DFT results

Compound	System	Theory	Remark	Result
an O vacancy near the interface of amorphous HfO2 on monolayer MoS2	6.1 Å into the amorphous HfO2 from interface 1, total charge +2, reaction: H in the O vacancy + H on a nearby anion → the vacancy + H2	r²SCAN+rVV10	one path at one site in one model; the products have a lower arrangement; not checked against measurements	reverse barrier 0.08 eV
the third transition state in the aqueous cleavage of the Sn-O bond of Sn(CH3)(OH)2-OSn(OH)2CH3 (a cluster model of a tin-oxo resist) by oxalic acid	3 further explicit waters, etchant at 1 mol/L, a path on which the metal first binds the new group; at this point: Sn-O breaks	B3LYP-D4/C-PCM	-	Sn-O distance (bond to the leaving group) 2.878 Å; magnitude of the imaginary frequency 67 cm-1